DFT results

W substituting for Ti in MgTiPt6 in P4/mmm (1 in 4) was studied in PET-OMat-S (machine-learned potential), where its energy of substitution equals 2.26 eV.
Within WC, TaW intermetallic in P4/nmm is found to have a calculated electronic band gap of 0.00 eV.
Within AFQMC, AlB2As2Sb in P3m1 is found to have an atomisation energy per atom of 4.046 eV per atom.
Within PET-OMAD-S (machine-learned potential), Y2SeSTe in Imm2 is found to have a Debye temperature from elastic constants of 242.5 K.
Co incorporated on the Cu sublattice (5-fold site) in calcium copper arsenide (CaCu2As2) in Cmme (substitution level 1/12) was studied in DFT-LDA, where its average DOS within approximately ±0.4 eV of the Fermi level equals 0.328 states/eV per atom.
Within HSE06 hybrid DFT, the (11-20) facet of BaPdNiGa intermetallic in R3m (thickness t = 8.6 Å) (remark: doubtful: it includes the strain energy of another functional's geometry) is found to have a surface energy per unit area of 0.85 J m⁻².
LaPtGa2Al4 in P4/mmm was studied in HSE06 hybrid DFT, where its calculated electronic band gap equals 0.00 eV.
Within rVV10, Fe substituting for Mo (next to 5 S and 1 Te) in W2Mo2S7Te in Pm (1 in 4) is found to have an energy of substitution of 2.39 eV.
Within GGA-PBEsol, the (110) surface of SrAg2Te2 in C2/c (9.7 Å film) is found to have a surface energy per unit area of 0.26 J m⁻².
Within HISS, Mg3Y3Zn2Al intermetallic in P-62m is found to have a calculated electronic band gap of 0.00 eV.
Within DSH, RbIBr2 in C2/m is found to have a calculated electronic band gap of 3.88 eV.
Within optB88-vdW, NiCu15 intermetallic in P-6m2 is found to have an average DOS within approximately ±0.4 eV of the Fermi level of 0.351 states/eV per atom.
Within GGA-PBEsol, a (110) film of Y2NiZn (about 10 Å thick, with Sc for the outermost Y) is found to have a vacuum work function of 3.58 eV.
a (100)-oriented Cs2MoOCl5 surface in I4mm (thickness t = 7.2 Å) was studied in DFT-LDA, where its largest on-site spin moment equals 0.782 μB.
Within DFT-LDA, Hf2InC MAX phase is found to have an average DOS within approximately ±0.4 eV of the Fermi level of 0.281 states/eV per atom.
Within r2SCAN meta-GGA, the (100) facet of Ni2AuZn intermetallic in Pmmn (thickness t = 6.4 Å) is found to have an average DOS within approximately ±0.2 eV of the Fermi level of 1.145 states/eV per atom.